First-principles data

We ran PET-OMAD-S (machine-learned potential) on HfZr3Si4 (space group Pmmn) and found that its formation enthalpy is -0.62 eV per atom.